Computed values

Ge₇Se₆Te [C2/m, No. 12]
functional: DFT-r2SCAN
remark: doubtful: it includes the strain energy of another functional's geometry
enthalpy of formation: -0.11 eV/atom

delta-Pd₂Al₃ [P3̄m1, No. 164]
functional: DFT-PBE
mean atomic volume: 16.3 Å^3/atom

K2FeC2O6 [Fdd2]
functional: DFT-r2SCAN
largest single-site spin moment (m_max): 3.610 μB

thortveitite (Sc2Si2O7) [C2/m], +2% biaxial strain in the (001) plane, other dimensions held
functional: rigid-ion Morse (force field)
energy relative to the unstrained structure: 10.34 meV atom⁻¹
mean in-plane stress (negative in compression): 6.693 GPa